First-principles data

Calculations on the band of the Si-O stretch of OH bonded to Hf and Si (one mode per cell) at the reacting site after the step O-Hf(OMe)3* + H2S → O-Hf(OMe)2(SH)* + MeOH (earlier: Hf(OMe)4 monomer binds at O-H and loses OMe as MeOH) on (101) surface of α-cristobalite SiO2 with 4.9 Q³ silanols/nm² (simulation cell of 1.6 nm²) with DFT-PBEsol (remark: the product may have lower forms) yield an average length of the stretching bonds of 1.681 Å.
Calculations on the band of the C-H stretch of CH2 bonded to C and N (mixed with the symmetric C-H stretch of CH3 bonded to N; the lower in wavenumber of 2 such; 2 modes per cell) at the reacting site before the step N-Hf(NH2)(NEtMe)2* + NH3 → N-Hf(NH2)2(NEtMe)* + HNEtMe (earlier: Hf(NEtMe)4 binds at N-H and loses NEtMe as HNEtMe, then NH3 replaces the grafted group's NEtMe with NH2, releasing HNEtMe) on β-phase Si3N4 (0001) surface with areal densities of 6.0 NH2/nm² and 6.0 NH/nm² (simulation cell of 1.5 nm²) with rev-vdW-DF2 yield an average length of the stretching bonds of 1.115 Å.
With r²SCAN+rVV10, we obtain for the band of the symmetric Sn-H stretch of SnH3 bonded to Si (one mode per cell) at the reacting site after the step SnH4(g) → SnH3* + H* (at two bonded surface atoms (bare Si and bare Si)) on Si(110) covered with hydrogen except at the reacting site (simulation cell of 1.3 nm²) (remark: the product may have lower forms) an average length of the stretching bonds of 1.716 Å and a Cartesian interatomic force constant along the bond of 12.4 eV/Å².